low-cristobalite SiO$_{2}$(101) with 4.9 single silanol groups per square nanometre, reaction O-Sn(NMe2)3* + NH2 → O-Sn(NMe2)2(NMeCH2)* + NH3 (hydrogen abstraction by a radical; following O-H* + Sn(NMe2)4 → O-Sn(NMe2)3* + HNMe2; the grafted Sn is bonded to one O of the surface), A = 1.63 nm² per surface cell | HSE06-D3(BJ)//r2SCAN+rVV10 (remark: not checked against measurements; a lower path may exist; depends on whether the radical takes a hydrogen bond) | activation energy with respect to the adsorbed reactant: 0.02 eV | E$_{TS}$ − E(separated reactants): -0.08 eV | reverse reaction barrier relative to the adsorbed product state: 1.23 eV | maximum uphill energy along the full pathway through desorption, from any state to any later one: 0.49 eV
H/Si(100)-(2×1) at one H per dimer atom, reaction Si-H* + MoOF4 → Si-F* + MoHOF3, A = 1.18 nm² per cell | r2SCAN+rVV10 (remark: this method missed its lab check on barriers; an electron probably moves on adsorption) | energy barrier with respect to the adsorbed state: 0.90 eV